DFT results

formula; space group; system; theory; substitution energy E_sub [eV]
CaZn2GaAl; I-4m2; In_{Zn} defect, site fraction 1/10; MACE-MPA-0 (machine-learned potential); 0.31